According to r2SCAN+U+rVV10, Cs2PbNiCl6 in Fm-3m has a Ni–Cl nearest-neighbor distance of 2.42 angstrom, a Pb–Cl nearest-neighbor distance of 2.82 angstrom and a Cs–Cl nearest-neighbor distance of 3.71 angstrom.

At the r²SCAN level, La2NbO5 in I4/m shows an O 2p orbital occupancy per atom of 4.8 and a mean energy of the filled oxygen 2p states measured from the valence band edge of -2.37 eV.